First-principles data

Compound & Case & Method & Remark & Thermochemical threshold energy at 0 K [eV] \\
\hline
the gas-phase ion-pair formation e⁻ + SnH2Me → SnH2⁺ (as loosely held pieces) + CH3⁻ + e⁻ & - & B2GP-PLYP-D3(BJ)//ωB97X-D3(BJ) & not checked against measurements & 9.34 \\
gas-phase dissociative ionization e⁻ + HfMeCl → HfCl⁺ + CH3 + 2 e⁻ & - & B2GP-PLYP-D3(BJ)//ωB97X-D3(BJ) & not checked against measurements & 10.03 \\
gas-phase dissociative ionization e⁻ + GeMe → Ge⁺ + CH3 + 2 e⁻ & - & CCSD(T)//ωB97X-D3(BJ) & not checked against measurements & 10.35 \\
gas-phase dissociative electron attachment e⁻ + CH3CO → CH2=C=O⁻ + H & parent molecule: acetyl radical & B2GP-PLYP-D3(BJ)//ωB97X-D3(BJ) & not checked against measurements & 2.09 \\
the gas-phase ion-pair formation e⁻ + RuI2(CO) → RuI(CO)⁺ + I⁻ + e⁻ & - & r2SCAN-D4//ωB97X-D3(BJ) & not checked against measurements & 7.71 \\
gas-phase dissociative electron attachment e⁻ + SiEtCl2 → SiEtCl + Cl⁻ & - & r2SCAN-D4//ωB97X-D3(BJ) & not checked against measurements & 0.14 \\
gas-phase reaction e + SnF4 → SnF3 + F⁺ + 2e & - & ωB97M-V//ωB97X-D3(BJ) & not checked against measurements & 21.94 \\
Rh⁻ + CO channel in DEA to Rh(CO) in the gas phase & - & B2GP-PLYP-D3(BJ)//ωB97X-D3(BJ) & not checked against measurements; an atom's spin-orbit lowering may be too small & 1.37 \\
gas-phase dissociative electron attachment e⁻ + Ru(EtCp)Me(CO) → RuMe(CO)⁻ + EtCp & - & PBE0-D3(BJ)//ωB97X-D3(BJ) & not checked against measurements; a ground state's spin is unsure & 2.52 \\
dissociative ionization of gas-phase SiF3(NCO) by electron impact to give SiF2(NCO)⁺ + F + 2e⁻ & - & B2GP-PLYP-D3(BJ)//ωB97X-D3(BJ) & not checked against measurements & 15.18 \\
gas-phase dissociative ionization e⁻ + C3F8 → n-C3F7 + F⁺ + 2 e⁻ & parent molecule: octafluoropropane & B2GP-PLYP-D3(BJ)//ωB97X-D3(BJ) & this method's mean absolute error is over its lab check's limit & 22.55 \\
gas-phase dissociative electron attachment e⁻ + AlCl2(OiPr) → AlCl2 + OiPr⁻ & - & PBE0-D3(BJ)//ωB97X-D3(BJ) & not checked against measurements & 3.00 \\
fragmentation of gaseous Se(CF3)2 into Se(CF3) and CF3⁻ upon electron capture & - & PBE0-D3(BJ)//ωB97X-D3(BJ) & not checked against measurements & 1.09 \\
Cl-loss channel forming TaCl3(OAc)⁻ in DEA to gaseous TaCl4(OAc) & - & B2GP-PLYP-D3(BJ)//ωB97X-D3(BJ) & not checked against measurements; a ground state's spin is unsure & 2.55 \\
gas-phase dissociative ionization e⁻ + SiMe3(SH) → SiMe2(SH)⁺ + CH3 + 2 e⁻ & - & CCSD(T)//ωB97X-D3(BJ) & not checked against measurements & 10.18 \\
gas-phase reaction e + CHCl → CCl + H⁺ + 2e & - & B2GP-PLYP-D3(BJ)//ωB97X-D3(BJ) & this method's mean absolute error is over its lab check's limit; a ground state's spin is unsure & 16.83 \\
the gas-phase dissociative ionization e⁻ + MoOI2 → MoOI + I⁺ + 2 e⁻ & - & ωB97M-V//ωB97X-D3(BJ) & not checked against measurements; includes a large, rough spin-orbit shift & 13.34 \\
gas-phase dissociative electron attachment e⁻ + SMe → CH3 + S⁻ & parent molecule: methanethiyl radical & r2SCAN-D4//ωB97X-D3(BJ) & not checked against measurements & 0.92 \\
gas-phase dissociative electron attachment e⁻ + IrCp2 → IrCp⁻ + Cp & - & B2GP-PLYP-D3(BJ)//ωB97X-D3(BJ) & not checked against measurements & 3.75 \\
the gas-phase ion-pair formation e⁻ + SiHMe2 → SiHMe⁺ + CH3⁻ + e⁻ & - & PBE0-D3(BJ)//ωB97X-D3(BJ) & not checked against measurements & 11.12 \\
gas-phase dissociative ionization e⁻ + Ge(OEt)4 → Ge(OEt)3⁺ + OEt + 2 e⁻ & - & PBE0-D3(BJ)//ωB97X-D3(BJ) & not checked against measurements; a structure keeps a stray imaginary mode & 10.42 \\
reaction RuF(CO)4(g) + e⁻ → RuF(CO)3⁺(g) + CO(g) + 2e⁻ & - & ωB97M-V//ωB97X-D3(BJ) & not checked against measurements & 8.90 \\
gas-phase dissociative ionization e⁻ + SiH(OMe)2 → SiH(OMe)⁺ + OCH3 + 2 e⁻ & - & CCSD(T)//ωB97X-D3(BJ) & not checked against measurements & 11.80 \\
gas-phase dissociative ionization e⁻ + AlMe(iPr) → Al(iPr) + CH3⁺ + 2 e⁻ & - & r2SCAN-D4//ωB97X-D3(BJ) & not checked against measurements & 12.18 \\